Computed values

Crystal; Space group; System; Method; Remark; Result
Si8C7Ge; Pm; -; PBE; -; DOS near E_F (about ±0.4 eV) 0.081 states/eV per atom
FeIn2S4; I41/amd; Ag substituting for Fe, 1 in 4; rSCAN; -; "DOS near E_F (about ±0.4 eV) 0.201 states/eV per atom; spin polarization near the Fermi level -98.11 %; net magnetic moment of the simulation cell (spin only) 13 Bohr magnetons; maximum atom-resolved spin moment 3.591 Bohr magnetons"
N₅Nb₄Ta; No. 38; -; vdW-DF-cx; -; DOS near E_F (about ±0.4 eV) 0.144 states/eV per atom
AuPt₃; No. 65; Ag-on-Pt substitution (AgPt) (next to 2 Au and 10 Pt), doped with 4.17% silver; WC; -; DOS near E_F (about ±0.4 eV) 1.034 states/eV per atom
B27 titanium monosilicide; -; neutral missing Ti atom (VTi), periodic cell with 32 atoms; PBEsol; -; DOS near E_F (about ±0.4 eV) 0.484 states/eV per atom
CoGeNiSi₃; No. 160; Mn-on-Ni substitution (MnNi), 1 in every 4 substituted; r2SCAN; -; "DOS near E_F (about ±0.4 eV) 0.304 states/eV per atom; spin polarization near the Fermi level -14.44 %; net magnetic moment of the simulation cell (spin only) 1.868 Bohr magnetons; maximum atom-resolved spin moment 1.747 Bohr magnetons"
Si5C2Ge3; Cm; -; GFN1-xTB (tight binding); -; DOS near E_F (about ±0.4 eV) 0.093 states/eV per atom
NbNiSi; No. 216; neutral Nb-on-Ni antisite (NbNi), periodic cell with 24 atoms; r²SCAN+rVV10; doubtful; DOS near E_F (about ±0.4 eV) 0.485 states/eV per atom